First-principles data

[scalar-relativistic r²SCAN] an isolated pair of neutral N and Hf atoms, lowest electronic state found, classical scattering by the repulsive part of the potential, N striking Hf at rest, by laboratory energy (remark: not checked against measurements): nuclear stopping cross section per target atom at a projectile energy of 108 eV = 38.1 eV Å², nuclear stopping cross section per target atom at a projectile energy of 324 eV = 71.3 eV Å², nuclear stopping cross section per target atom at a projectile energy of 1078 eV = 122 eV Å², nuclear stopping cross section per target atom at a projectile energy of 3235 eV = 176 eV Å²
[scalar-relativistic r²SCAN] an isolated pair of neutral In and Re atoms, lowest electronic state found, classical scattering by the repulsive part of the potential, In striking Re at rest, by laboratory energy (remark: not checked against measurements): nuclear stopping cross section per target atom at a projectile energy of 162 eV = 423 eV Å², nuclear stopping cross section per target atom at a projectile energy of 485 eV = 816 eV Å², nuclear stopping cross section per target atom at a projectile energy of 1617 eV = 1570 eV Å², nuclear stopping cross section per target atom at a projectile energy of 4850 eV = 2670 eV Å²
[scalar-relativistic r²SCAN] Cl–Tc pair (neutral atoms, isolated), lowest electronic state found, classical scattering, repulsive part of the potential, Cl projectile on a stationary Tc target, lab-frame energy (remark: not checked against measurements): nuclear stopping cross section per target atom at a projectile energy of 136 eV = 203 eV Å², nuclear stopping cross section per target atom at a projectile energy of 409 eV = 379 eV Å², nuclear stopping cross section per target atom at a projectile energy of 1362 eV = 653 eV Å², nuclear stopping cross section per target atom at a projectile energy of 4086 eV = 947 eV Å²
[scalar-relativistic r²SCAN] Cr–Te pair (neutral atoms, isolated), lowest electronic state found, classical scattering, repulsive part of the potential, Cr projectile on a stationary Te target, lab-frame energy (remark: not checked against measurements): nuclear stopping cross section per target atom at a projectile energy of 141 eV = 268 eV Å², nuclear stopping cross section per target atom at a projectile energy of 422 eV = 496 eV Å², nuclear stopping cross section per target atom at a projectile energy of 1407 eV = 857 eV Å², nuclear stopping cross section per target atom at a projectile energy of 4222 eV = 1340 eV Å²
[scalar-relativistic r²SCAN] Si–Sn pair (neutral atoms, isolated), lowest electronic state found, classical scattering, repulsive part of the potential, Sn projectile on a stationary Si target, lab-frame energy (remark: not checked against measurements): nuclear stopping cross section per target atom at a projectile energy of 523 eV = 624 eV Å², nuclear stopping cross section per target atom at a projectile energy of 1568 eV = 1140 eV Å², nuclear stopping cross section per target atom at a projectile energy of 5227 eV = 1980 eV Å²
[scalar-relativistic r²SCAN] an isolated pair of neutral Na and Kr atoms, lowest electronic state found, classical scattering by the repulsive part of the potential, Kr striking Na at rest, by laboratory energy (remark: not checked against measurements): nuclear stopping cross section per target atom at a projectile energy of 465 eV = 525 eV Å², nuclear stopping cross section per target atom at a projectile energy of 1394 eV = 869 eV Å², nuclear stopping cross section per target atom at a projectile energy of 4645 eV = 1420 eV Å², nuclear stopping cross section per target atom at a projectile energy of 13935 eV = 1920 eV Å²
[scalar-relativistic r²SCAN] Ca–Cr pair (neutral atoms, isolated), lowest electronic state found, classical scattering, repulsive part of the potential, Cr projectile on a stationary Ca target, lab-frame energy (remark: not checked against measurements): nuclear stopping cross section per target atom at a projectile energy of 230 eV = 355 eV Å², nuclear stopping cross section per target atom at a projectile energy of 689 eV = 623 eV Å², nuclear stopping cross section per target atom at a projectile energy of 2297 eV = 1090 eV Å², nuclear stopping cross section per target atom at a projectile energy of 6892 eV = 1550 eV Å²
[scalar-relativistic r²SCAN] isolated Ti⁰–Ti⁰ atom pair, lowest electronic state found, classical scattering by the repulsive part of the potential, Ti striking Ti at rest, by laboratory energy (remark: not checked against measurements): nuclear stopping cross section per target atom at a projectile energy of 200 eV = 305 eV Å², nuclear stopping cross section per target atom at a projectile energy of 600 eV = 550 eV Å², nuclear stopping cross section per target atom at a projectile energy of 2000 eV = 971 eV Å², nuclear stopping cross section per target atom at a projectile energy of 6000 eV = 1380 eV Å²
[scalar-relativistic r²SCAN] Ti–I pair (neutral atoms, isolated), lowest electronic state found, classical scattering, repulsive part of the potential, I projectile on a stationary Ti target, lab-frame energy (remark: not checked against measurements): nuclear stopping cross section per target atom at a projectile energy of 365 eV = 704 eV Å², nuclear stopping cross section per target atom at a projectile energy of 1095 eV = 1280 eV Å², nuclear stopping cross section per target atom at a projectile energy of 3651 eV = 2150 eV Å², nuclear stopping cross section per target atom at a projectile energy of 10954 eV = 3290 eV Å²
[scalar-relativistic r²SCAN] V–In pair (neutral atoms, isolated), lowest electronic state found, classical scattering, repulsive part of the potential, V projectile on a stationary In target, lab-frame energy (remark: not checked against measurements): nuclear stopping cross section per target atom at a projectile energy of 144 eV = 275 eV Å², nuclear stopping cross section per target atom at a projectile energy of 433 eV = 493 eV Å², nuclear stopping cross section per target atom at a projectile energy of 1444 eV = 870 eV Å², nuclear stopping cross section per target atom at a projectile energy of 4331 eV = 1360 eV Å²
[scalar-relativistic r²SCAN] V–Sb pair (neutral atoms, isolated), lowest electronic state found, classical scattering, repulsive part of the potential, V projectile on a stationary Sb target, lab-frame energy (remark: not checked against measurements): nuclear stopping cross section per target atom at a projectile energy of 142 eV = 273 eV Å², nuclear stopping cross section per target atom at a projectile energy of 426 eV = 499 eV Å², nuclear stopping cross section per target atom at a projectile energy of 1418 eV = 857 eV Å², nuclear stopping cross section per target atom at a projectile energy of 4255 eV = 1340 eV Å²
[scalar-relativistic r²SCAN] an isolated pair of neutral Na and Se atoms, lowest electronic state found, classical scattering by the repulsive part of the potential, Na striking Se at rest, by laboratory energy (remark: not checked against measurements): nuclear stopping cross section per target atom at a projectile energy of 129 eV = 133 eV Å², nuclear stopping cross section per target atom at a projectile energy of 387 eV = 236 eV Å², nuclear stopping cross section per target atom at a projectile energy of 1291 eV = 387 eV Å², nuclear stopping cross section per target atom at a projectile energy of 3873 eV = 527 eV Å²
[scalar-relativistic r²SCAN] Mn–Fe pair (neutral atoms, isolated), lowest electronic state found, classical scattering, repulsive part of the potential, Fe projectile on a stationary Mn target, lab-frame energy (remark: not checked against measurements): nuclear stopping cross section per target atom at a projectile energy of 202 eV = 287 eV Å², nuclear stopping cross section per target atom at a projectile energy of 605 eV = 549 eV Å², nuclear stopping cross section per target atom at a projectile energy of 2017 eV = 1010 eV Å², nuclear stopping cross section per target atom at a projectile energy of 6050 eV = 1600 eV Å²
[scalar-relativistic r²SCAN] H–Rh pair (neutral atoms, isolated), lowest electronic state found, classical scattering, repulsive part of the potential, H projectile on a stationary Rh target, lab-frame energy (remark: not checked against measurements): nuclear stopping cross section per target atom at a projectile energy of 101 eV = 2.00 eV Å², nuclear stopping cross section per target atom at a projectile energy of 303 eV = 2.97 eV Å², nuclear stopping cross section per target atom at a projectile energy of 1010 eV = 3.53 eV Å², nuclear stopping cross section per target atom at a projectile energy of 3029 eV = 3.36 eV Å²
[scalar-relativistic r²SCAN] an isolated pair of neutral Ne and Bi atoms, lowest electronic state found, classical scattering by the repulsive part of the potential, Ne striking Bi at rest, by laboratory energy (remark: not checked against measurements): nuclear stopping cross section per target atom at a projectile energy of 110 eV = 67.0 eV Å², nuclear stopping cross section per target atom at a projectile energy of 329 eV = 122 eV Å², nuclear stopping cross section per target atom at a projectile energy of 1097 eV = 207 eV Å², nuclear stopping cross section per target atom at a projectile energy of 3290 eV = 306 eV Å²
[scalar-relativistic r²SCAN] La–Tl pair (neutral atoms, isolated), lowest electronic state found, classical scattering, repulsive part of the potential, Tl projectile on a stationary La target, lab-frame energy (remark: not checked against measurements): nuclear stopping cross section per target atom at a projectile energy of 247 eV = 741 eV Å², nuclear stopping cross section per target atom at a projectile energy of 741 eV = 1430 eV Å², nuclear stopping cross section per target atom at a projectile energy of 2471 eV = 2790 eV Å², nuclear stopping cross section per target atom at a projectile energy of 7414 eV = 4690 eV Å²